Calculations on an intact C–O bond near the interface between SiO2 and 4H-SiC(1-100) (0.4 Å into the amorphous SiO2 from interface 1, total charge 0, reaction: C-O + H2 → C-H + H-O) with HSE06 + transition-state theory with a kT/h prefactor (remark: one path at one site in one model; may include a change elsewhere in the stack; not checked against measurements) yield a base-10 logarithm of the zero-point-corrected forward rate in s⁻¹ at 125 °C of -19.9, a base-10 logarithm of the zero-point-corrected forward rate in s⁻¹ at 400 °C of -6.3, a log10 of the backward rate constant in s⁻¹, including ZPE correction, at 125 °C of -38.1 and a log10 of the backward rate constant in s⁻¹, including ZPE correction, at 400 °C of -17.0.

With HSE06 + transition-state theory with a kT/h prefactor, we obtain for a regular Si-O bond near the interface of SiO2 on Si0.75Ge0.25(001) strained to Si (0.8 Å into the amorphous SiO2 from interface 1, total charge 0, reaction: Si-O + NH3 → Si-NH2 + H-O) (remark: one path at one site in one model; the bonds that change differ from those named; may include a change elsewhere in the stack; not checked against measurements) a base-10 logarithm of the zero-point-corrected forward rate in s⁻¹ at 125 °C of -16.6, a base-10 logarithm of the zero-point-corrected forward rate in s⁻¹ at 400 °C of -4.3, a log10 of the backward rate constant in s⁻¹, including ZPE correction, at 125 °C of 9.0 and a log10 of the backward rate constant in s⁻¹, including ZPE correction, at 400 °C of 10.8.